Computed values

| compound | functional | valence band offset (film relative to the substrate) [eV] | conduction band offset (film relative to the substrate) [eV] |
|---|---|---|---|
| tetragonal CuGaSe2(101) with a rhombohedral MoS2(0001) overlayer | r2SCAN+rVV10 with HSE06 band edges | -0.457 | -0.410 |
| F-43m BeTe(111)B on P-421m BaS3(101) | r2SCAN+rVV10 with HSE06 band edges | 1.45 | 1.38 |